Computed values

Calculations on a surface Mo atom (bonded to 2 H and 10 Mo, and to Si of the adsorbate; 0.1 Å above the adsorbate-free surface's top heavy atom) beside reacted trisilylamine (split into H7NSi3 (on Mo) and 2 × H (on Mo)) on bare (110)-oriented molybdenum surface (coverage 0.89 per nm²) with r²SCAN on r²SCAN+rVV10 geometries (remark: other products may be lower) yield a ground-state Bader charge of Mo of 0.29 e and a final-state Bader charge of Mo, including the core-hole charge of -0.20 e.